Computed values

formula & symmetry & case & functional & remark & result \\
\hline
niobium phosphide & I4$_1$md & slip along [1$\bar{1}$0] on the (112) plane, d = 1.82 Å between the atomic planes on either side of the cut & PBEsol on r²SCAN geometries & not checked against measurements & unstable stacking fault energy (relaxed only along the normal) 2973 mJ/m² \\
the reaction NH3* + I* → NH2* + HI* on Si-terminated IrSi(011) (axes b < a < c) & - & - & optB88-vdW//rev-vdW-DF2 & not checked against measurements & reaction energy (each species adsorbed separately) 1.29 eV \\
bare (100) face of TiN & - & reaction Mo(PhEt)2 → C16H19Mo* + H* (by C-H scission, on the surface's metal atoms; Mo(PhEt)2 = bis(ethylbenzene)molybdenum) at a full inhibitor layer of ethanol (bound by EtOH → C2H5O* + ½ H2; 6.7 per nm²), surface cell area 1.78 nm², p = 10 Pa & transition-state theory on rev-vdW-DF2//r²SCAN+rVV10 & not checked against measurements; assumes that the H is carried off; its electronic state is in doubt; no saddle was found; other bonds change too; the products lie above the transition state; with estimated vibrations & log10 of the net rate per site in s⁻¹, ignoring competing reactions (150 °C) -25.3; log10 of the net rate per site in s⁻¹, ignoring competing reactions (250 °C) -20.7; log10 of the net rate per site in s⁻¹, ignoring competing reactions (350 °C) -17.5 \\
OH-terminated a-WO$_3$ (4.1 OH/nm²) as a model for tungsten native oxide & - & reaction Ru(tmm)(CO)3 → Ru(tmm)(CO)2* + CO (Ru(tmm)(CO)3 = tricarbonyl(trimethylenemethane)ruthenium) at a full inhibitor layer of acetic acid (bound by AcOH + OH* → C2H3O2* + H2O; 3.4 per nm²), less one molecule per cell,, surface cell area 1.46 nm², p = 10 Pa & transition-state theory on optB88-vdW//r²SCAN+rVV10 & not checked against measurements; from a constrained structure, not a true saddle; one patch of a glass that a learned potential made; with estimated vibrations & log10 of the rate constant of the reaction from the adsorbed state in s⁻¹ (250 °C) -3.7 \\